DFT results

[HSE06 ΔSCF on r2SCAN+rVV10 geometries] clean amorphous InGaZnO4 surface, C atom (in C5HF6O2; bonded to 3 F and C; one of 2 alike) of reacted hexafluoroacetylacetone (enol) (split into C5HF6O2 (on In and Zn) and H (on O)), areal coverage of 0.86 per square nanometer (remark: not checked against measurements; one small patch, and a learned potential made the glass; other products may be lower; less sure, as electrons probably drifted into a level that the hole pulls down): C 1s core-level shift with respect to the C atom of gaseous hexafluoroacetylacetone that is bonded to 3 F and C and lies 1.32, 1.34, 1.35 and 1.54 Å from its heavy neighbours = -0.55 eV